Calculated properties

Crystal; Case; Functional; Remark; Result
one additional C atom incorporated in an amorphous Ta4N5 matrix; in one cell, at the most stable site, with nearby atoms Ta 2.08, Ta 2.13, Ta 2.13, Ta 2.19, Ta 2.32 Å away; r2SCAN meta-GGA; a learned potential made the glass; "lowest of the three normal-mode frequencies of carbon in a rigid host 413 cm⁻¹; intermediate of the three vibrational eigenfrequencies of the C atom in a static host 683 cm⁻¹; frequency of the highest of three localized C vibrations with the host held fixed 782 cm⁻¹"
OH-terminated amorphous Al2O3 (7.2 OH nm⁻²); reaction nPrCOOH → C4H7O2* + H* (nPrCOOH = butanoic acid), 1.11 nm² supercell; r2SCAN+rVV10; "one patch of a glass that a learned potential made; the slab has a lower form"; "H–O separation at the saddle point for the bond that forms 1.24 Å; d_TS(O–H) of the bond cleaved in the reaction 1.19 Å; lower bound on ν_imag of the transition state 320 cm⁻¹"
RuCl2(CO)2(ads) → RuCl2(CO)(ads) + CO(ads) on O-covered Ru(0001), initial O coverage 9.8 atoms nm⁻²; surface cell area 1.02 nm²; r2SCAN+rVV10//rev-vdW-DF2; "the same calculation in rev-vdW-DF2 missed its lab check on clean surfaces' barriers; the layer rearranges into a higher form than its reference, and a lower one may exist; the barrier may be too high, as the path starts above the reactants' lowest state"; transition-state energy relative to the separately adsorbed products 1.43 eV
the transition state of the gas-phase oxidative addition WCp2 + H2 → WH2Cp2; triplet path; ωB97X-D3(BJ); -; "magnitude of the imaginary wavenumber 330 cm⁻¹; total Hirshfeld charge of the reactant 1 fragment 0.00 e; summed atomic spin populations Σρ_spin of the reactant 1 fragment 1.93"